Calculated properties

Q: What does r2SCAN+rVV10 give for BiNbO4 (010) with a Nb4AlC3 (0001) overlayer (remark: this method failed a lab check: work of separation)?
A: The work of separation (WoS) is 3.24 J m⁻².